Computed values

[r²SCAN+rVV10//rev-vdW-DF2] CC(O)CHCO adsorbed on Ru(10-11) (remark: the same calculation in rev-vdW-DF2 missed its lab check): formation energy w.r.t. CH4(g) + H2O(g) + H2(g) = 4.37 eV
[r²SCAN+rVV10//rev-vdW-DF2] CCCCC on the Ni/Si-terminated (111) surface of NiSi (remark: the same calculation in rev-vdW-DF2 missed its lab check; the surface itself rearranges): formation energy ΔE_f with respect to gaseous CH4 and H2 = 10.19 eV
[HSE] V_O near the a-HfO2/a-InGaZn4O7 interface, with the Fermi level at the a-InGaZn4O7 VBM and O2 molecules as reference state, 5.1 Å into a-InGaZn4O7 from interface 2, bonds to 2 gallium and 2 zinc (remark: one site in one model; the defect moves or rebonds away from this site; a lower structure may be missing; not checked against measurements): formation energy of the defect with charge q = +2 = -1.98 eV
[HSE06 (relaxed in HSE06)] interstitial oxygen in amorphous InGaZnO4, site with a peroxide configuration at q = 0, O–Ga = 1.91 Å and O–In = 2.13 Å on one O, O–In = 2.19 and 2.33 Å on the other, E_F at the CBM, referenced to ½O2 (remark: a learned potential made the glass; not checked against measurements, and a related check on crystals missed; one site in one model; includes a lasting rearrangement of the glass): formation energy at charge -2 = -1.13 eV
[HSE] F_i in a-In-Ga-Zn-O (In:Ga:Zn = 1:1:2), fluoride site at q = -1, bond lengths F–Zn 2.05 Å and F–In 2.12 Å, E_F at the CBM, referenced to ½F2 (remark: a learned potential made the glass; not checked against measurements; one site in one model): formation energy at charge -1 = -3.14 eV
[r²SCAN+rVV10//rev-vdW-DF2] Mo(NH2)I3 adsorbed on Mo/N-terminated β-Mo2N(001) (remark: the same calculation in rev-vdW-DF2 missed its lab check; the program warned about an electronic state; close to its periodic image, so may depend on the cell's size; some starts fell apart, so it may be short-lived): ΔE_f [Mo(s), HI(g), NH3(g), H2(g) reference] = -7.39 eV
[rev-vdW-DF2] chain-C6 adsorbed on Al-terminated γ-TiAl(110), chain-C6: a chain of bare carbon atoms (remark: this method missed its lab check): formation energy ΔE_f with respect to gaseous CH4 and H2 = 7.82 eV
[HSE] Cl_i in a-In-Ga-Zn-O (In:Ga:Zn = 2:3:1), where at charge -1 it settles as chloride, Cl forming a 2.39 Å bond to Zn and a 2.92 Å bond to In, Fermi level at the bottom of the conduction band, ½Cl2 as the reference state (remark: a learned potential made the glass; not checked against measurements; one site in one model): formation energy at charge -1 = -1.21 eV
[optB88-vdW//rev-vdW-DF2] CCHCHCHCCH2CH2CO/Rh(111) adsorption system (remark: the same calculation in rev-vdW-DF2 missed its lab check): formation energy w.r.t. CH4(g) + H2O(g) + H2(g) = 6.98 eV
[HSE] near-interface V_N in a SiO2/Si3N4 stack, a-Si3N4, 6.2 Å from interface 2, 3-Si-bonded site, E_F at a-Si3N4 VBM, chemical potential from the N2 molecule (remark: one site in one model; not converged with the cell's size; not checked against measurements): formation energy of the defect with charge q = -4 = 17.66 eV
[r²SCAN+rVV10//rev-vdW-DF2] AlH(N(CH3)2) surface species on Al-terminated Al3Ti(110) (remark: the same calculation in rev-vdW-DF2 missed its lab check): ΔE_f [Al(s), CH4(g), NH3(g), H2(g) reference] = 0.47 eV
[rev-vdW-DF2] SiF3/TiSi2(021) adsorption system (C49 phase, Si outermost layer, axes ordered a < c < b) (remark: this method missed its lab check): formation energy w.r.t. HF(g) + SiH4(g) + H2(g) = -4.46 eV
[r²SCAN] F_i in a-In-Ga-Zn-O (In:Ga:Zn = 2:1:2), site of a threefold-coordinated fluoride anion at charge -1, F bound to Ga at 1.95 Å and Zn at 1.95 and 2.25 Å, E_F at the bottom of the conduction band, with respect to ½F2 (remark: a learned potential made the glass; not checked against measurements; one site in one model; includes a lasting rearrangement of the glass): formation energy at charge -1 = -2.77 eV
[DD-PBE0] one F atom replacing one O atom in amorphous In-Ga-Zn oxide (In:Ga:Zn atomic ratio 2:1:1), O site with d(O–Ga) = 1.87 Å and d(O–In) = 2.10, 2.25 Å in the defect-free cell, ε_F at CBM, μ = ½E(F2) and ½E(O2) (remark: a learned potential made the glass; not checked against measurements; one site in one model): formation energy at charge +1 = -0.82 eV, formation energy at charge -1 = 0.43 eV
[HSE] oxygen interstitial (O_i) in amorphous In-Ga oxide with In:Ga = 1:5, at a site where it rests at charge 0 as a peroxide ion, with O bonded to Ga at 1.97 Å, Ga at 2.01 Å, and O bonded to Ga at 1.95 Å, In at 2.23 Å, Fermi level at the conduction band minimum, against ½O2 (remark: a learned potential made the glass; not checked against measurements, and a related check on crystals missed; one site in one model): formation energy at charge 0 = 0.91 eV, formation energy at charge -2 = -1.23 eV
[r²SCAN] N-for-O substitution in amorphous In-Ga oxide with 2 In to every 1 Ga, at an O site with original Ga–O bonds of 1.87 and 1.89 Å and In–O bonds of 2.41 and 2.47 Å, E_F at the CBM, referenced to ½N2 and ½O2 (remark: a learned potential made the glass; not checked against measurements, and a related check on crystals missed; one site in one model): formation energy at charge +1 = 5.79 eV, formation energy at charge -1 = 3.49 eV
[rev-vdW-DF2] Zn(N(CH3)2) adsorbed on Mo(110) (remark: this method missed its lab check): ΔE_f [Zn(s), CH4(g), NH3(g), H2(g) reference] = 0.70 eV
[RPBE//rev-vdW-DF2] Ir(111)-adsorbed Si(CH3)(N(C(CH3)(NCH3))(CH3)) (remark: the same calculation in rev-vdW-DF2 missed its lab check): formation energy with CH4(g), NH3(g), SiH4(g) and H2(g) as reference species = 3.98 eV
[rev-vdW-DF2] atomic Al adsorbed on Al/Sc-terminated Al3Sc(111) precovered with 9.5 C per nm², slab cell with a surface area of 1.16 nm² (remark: this method missed its lab check on clean surfaces; the surface itself rearranges; the layer rearranges into a lower form than its reference; may include a further rebuilding of the surface): formation energy referenced to solid Al = 0.15 eV, E_ads − E_ads(clean surface), positive if weaker = 0.10 eV
[optB88-vdW//rev-vdW-DF2] cyclo[CH2CHCHCHCHCH] adsorbate on the Al-terminated (100) surface of RuAl (remark: the same calculation in rev-vdW-DF2 missed its lab check): formation energy ΔE_f with respect to gaseous CH4 and H2 = 4.99 eV
[HSE] N-for-O substitution in amorphous Ga-Zn oxide with 1 Ga to every 5 Zn, O site with Ga–O = 1.87 Å and Zn–O = 2.02, 2.03, 2.12 Å before defect formation, E_F = E_CBM, chemical potentials from ½N2 and ½O2 (remark: a learned potential made the glass; not checked against measurements, and a related check on crystals missed; a single hole may be bound too weakly; one site in one model): formation energy at charge 0 = 4.77 eV
[DD-PBE0] N-for-O substitution in amorphous In-Zn oxide with 5 In to every 1 Zn, former O site (4 × In, originally 2.08, 2.13, 2.17, 2.27 Å), E_F at CB edge, vs. 1/2 N2 and 1/2 O2 (remark: a learned potential made the glass; not checked against measurements, and a related check on crystals missed; one site in one model): formation energy at charge +1 = 5.71 eV, formation energy at charge -1 = 4.05 eV
[DD-PBE0] interstitial O2 molecule in 3:2:1 amorphous In-Ga-Zn oxide (ratio In:Ga:Zn), at a void-edge site hosting molecular O2 (S = 1) at q = 0, neither O coordinated to a metal, E_F = E_C, O2 gas reference (remark: a learned potential made the glass; not checked against measurements, and a related check on crystals missed; without dispersion; one site in one model): formation energy at charge 0 = 1.35 eV, formation energy at charge -1 = 0.39 eV, formation energy at charge -2 = 0.10 eV
[rev-vdW-DF2] SiClI2 adsorbed on Co/Si-terminated CoSi2(110) (remark: this method missed its lab check; some starts fell apart, so it may be short-lived): formation energy with HCl(g), SiH4(g), HI(g) and H2(g) as reference species = -3.90 eV